DFT results

Formula, Symmetry, Theory, γ_surf [J m⁻²]
ordered In0.9375Ga0.0625Sb(001) surface, "Cm, monoclinic", r²SCAN+rVV10, 0.5